DFT results

Compound, System, Method, Remark, E_f at the most stable site (q = +1) [eV], "Formation energy E_f at the most favorable site for charge -1, with the -1 state restricted to the hydride [eV]"
H_i in low-density a-InGaZnO4 (ρ = 5.53 g/cm³), "168-atom sample no. 8, Fermi level at the conduction band minimum, against ½H2", DFT (r2SCAN), a learned potential made the glass; not checked against measurements, -1.16, 0.62